Simulation summary

| crystal | symmetry | case | method | result |
|---|---|---|---|---|
| Hg5Mn2 | - | (100)-oriented film, about 10 Å thick, with Au for the outermost Hg | PBEsol | work function φ 4.5 eV |
| TaSiC2 | P-4m2 | - | r2SCAN | unit-cell parameter a 3.231 angstrom; unit-cell parameter c 9.357 angstrom |